Simulation summary

r2SCAN+rVV10 predicts that the reaction O-Ta(NtBu)(NMe2)2* + NH3 → O-Ta(NtBu)(NH2)(NMe2)* + HNMe2 (co-reactant's ligand exchange; following O-H* + Ta(NtBu)(NMe2)3 → O-Ta(NtBu)(NMe2)2* + HNMe2; the grafted Ta is bonded to one O of the surface) on (101) face of α-cristobalite (SiO<sub>2</sub>) bearing 4.9 single silanols (≡Si–OH) per square nanometre (calculated in a cell of 1.63 square nanometers) has a ZPE correction to the activation energy relative to the adsorbed state of -0.16 eV, a ZPE(TS) − ZPE(separated reactants) of -0.02 eV, a ΔZPE of adsorption prior to reaction of 0.14 eV and a ΔZPE (separated reactants → separated products) of 0.03 eV.